Simulation summary

## tetragonal YGe₂TaO₈ (space group No. 119)
DFT-r2SCAN results
formation energy: -2.63 eV/atom

## tetragonal Ta₄CoP (space group No. 124)
AM05 results
density of states within about 0.4 eV of the Fermi level: 0.741 states/eV per atom